First-principles data

r²SCAN+U gives monoclinic TlPb2NpCl8 (space group P2/m, No. 10) a saturation magnetization of 0.12 T.